Simulation summary

| compound | case | theory | remark | lg(k∞/s⁻¹) at T = 200 °C | lg(k∞/s⁻¹) at T = 300 °C | lg(k∞/s⁻¹) at T = 400 °C |
|---|---|---|---|---|---|---|
| gas-phase reaction SiH3(NHMe) → SiH4 + HN=CH2 | - | transition-state theory on ωB97M-V//PBE0-D3(BJ) | not checked against measurements | -25.1 | -18.5 | -13.9 |
| gas-phase reaction ZnMe(NHMe) → ZnHMe + HN=CH2 | - | transition-state theory on ωB97M-V//PBE0-D3(BJ) | not checked against measurements | -7.5 | -4.0 | -1.5 |
| gas-phase reaction Pb(OtBu)4 → Pb(OH)(OtBu)3 + Me2C=CH2 | - | transition-state theory on PBE0-D3(BJ)//ωB97M-V | not checked against measurements | -10.3 | -5.9 | -2.8 |
| gas-phase reaction SiMe2(OMe)2 → SiHMe2(OMe) + HCHO | - | transition-state theory on CCSD(T)//PBE0-D3(BJ) | not checked against measurements | -21.4 | -15.4 | -11.2 |
| gas-phase reaction P(vinyl)3 → PH(vinyl)2 + C2H2 | - | transition-state theory on ωB97M(2)//PBE0-D3(BJ) | not checked against measurements | -19.6 | -13.8 | -9.8 |
| the gas-phase reaction Al(NHtBu)3 → Al(NH2)(NHtBu)2 + Me2C=CH2 | - | transition-state theory on r²SCAN-D4//PBE0-D3(BJ) | not checked against measurements | -16.0 | -10.8 | -7.1 |
| gas-phase reaction InMe2(NHEt) → InMe2(NH2) + C2H4 | - | transition-state theory on ωB97M(2)//PBE0-D3(BJ) | not checked against measurements | -16.8 | -11.5 | -7.8 |
| gas-phase reaction TiCp(NMe2)3 → TiCpH(NMe2)2 + MeN=CH2 | - | transition-state theory on CCSD(T)//PBE0-D3(BJ) | not checked against measurements | -11.3 | -7.1 | -4.2 |
| gas-phase reaction SbH2(iBu) → SbH3 + Me2C=CH2 | - | transition-state theory on ωB97M(2)//PBE0-D3(BJ) | not checked against measurements | -14.4 | -9.5 | -6.0 |
| the gas-phase reaction SnMe3(OiPr) → SnHMe3 + Me2CO | - | transition-state theory on ωB97M(2)//PBE0-D3(BJ) | not checked against measurements | -9.6 | -5.7 | -2.9 |
| the gas-phase reaction InCl2(NiPr2) → InHCl2 + iPrN=CMe2 | - | transition-state theory on ωB97M-V//PBE0-D3(BJ) | not checked against measurements | -2.7 | 0.1 | 2.0 |
| gas-phase reaction Zr(nBu)Cl3 → ZrHCl3 + C4H8 | C4H8: 1-butene | transition-state theory on r²SCAN-D4//PBE0-D3(BJ) | not checked against measurements; the saddle lies below the separated products | 0.6 | 2.7 | 4.3 |
| gas-phase reaction SiH3(vinyl) → SiH2 + C2H4 | - | transition-state theory on ωB97M-V//PBE0-D3(BJ) | not checked against measurements | -17.7 | -12.2 | -8.4 |
| the gas-phase reaction Be(OtBu)2 → Be(OH)(OtBu) + Me2C=CH2 | - | transition-state theory on ωB97M(2)//PBE0-D3(BJ) | not checked against measurements | -14.8 | -9.8 | -6.2 |
| gas-phase reaction Sn(OiPr)2 → Sn(OH)(OiPr) + propene | - | transition-state theory on CCSD(T)//PBE0-D3(BJ) | not checked against measurements | -14.8 | -9.7 | -6.1 |
| gas-phase reaction SnH2 → Sn + H2 | - | transition-state theory on PBE0-D3(BJ)//ωB97M-V | not checked against measurements; the products need a change of spin | -0.5 | 1.9 | 3.5 |
| gas-phase reaction GaMe2(vinyl) → GaHMe2 + C2H2 | - | transition-state theory on ωB97M(2)//PBE0-D3(BJ) | not checked against measurements | -11.3 | -7.0 | -4.0 |
| the gas-phase reaction SeH(OH) → Se + H2O | - | transition-state theory on CCSD(T)//PBE0-D3(BJ) | not checked against measurements; the products need a change of spin | -6.2 | -2.8 | -0.4 |
| gas-phase reaction Ta(iBu)F4 → TaHF4 + Me2C=CH2 | - | transition-state theory on PBE0-D3(BJ) | not checked against measurements; the saddle lies below the separated products | -0.8 | 1.6 | 3.2 |
| gas-phase reaction GeH3(NEt2) → GeH4 + EtN=CHMe | - | transition-state theory on PBE0-D3(BJ) | not checked against measurements | -19.9 | -14.0 | -9.9 |
| gas-phase reaction WHCl3 → WCl2 + HCl | - | transition-state theory on ωB97M-V//PBE0-D3(BJ) | not checked against measurements; spin-contaminated; the products need a change of spin | -18.4 | -12.7 | -8.6 |
| the gas-phase reaction Ta(iBu)Cl4 → TaHCl4 + Me2C=CH2 | - | transition-state theory on ωB97M(2)//PBE0-D3(BJ) | not checked against measurements; the saddle lies below the separated products | 3.4 | 5.1 | 6.3 |
| gas-phase reaction Ag(NEt2) → AgH + EtN=CHMe | - | transition-state theory on ωB97M-V//PBE0-D3(BJ) | not checked against measurements | -2.2 | 0.6 | 2.5 |
| gas-phase reaction ZnCl(NHtBu) → ZnCl(NH2) + Me2C=CH2 | - | transition-state theory on ωB97M(2)//PBE0-D3(BJ) | not checked against measurements | -18.3 | -12.8 | -8.9 |